Calculated properties

At the PBEsol on r2SCAN+rVV10 geometries level, the Ta(110)/wz-AlN(0001)/Ta(110) heterostructure under short-circuit conditions (film: 8 cation layers, single domain, electrodes: BCC Ta strained to film, interfaces: abrupt) (remark: the same calculation in r2SCAN+rVV10 missed its lab check; includes any change in the interface's bonding) shows a change in the electron barrier on polarization switching (pointing away from the electrode minus toward it) of -0.54 eV.